Simulation summary

Mo2Ni3P (P63/mmc), partner: Zn(0001)
functional: r2SCAN+rVV10
DFT (r2SCAN+rVV10) work of adhesion to the zinc (0001) surface: 3.33 J/m^2

Nb$_{6}$Ga$_{3}$N$_{2}$ (P6$_{3}$/mcm), partner: Zn(0001)
functional: r2SCAN+rVV10
DFT (r2SCAN+rVV10) work of adhesion to the zinc (0001) surface: 1.99 J/m^2
r2SCAN+rVV10 wetting ratio with Zn(0001): 1.67
excess energy per unit area of the interface with zinc (0001) at the r²SCAN+rVV10 level: 1.06 J/m^2